When B2O3 in Fmm2 is calculated with r²SCAN, the ρ$_{calc}$ is 2.25 g/cc, the signed distance to the hull of all other phases (positive above) is 38 meV atom⁻¹ and the cohesive energy is 6.69 eV atom⁻¹. Experiment gives B2O3 (amorphous) a density of 1812 kg/m³ (298 K). Experiment gives B2O3 (hexagonal, P3121) a cohesive energy of 6.4718 eV per atom (0 K).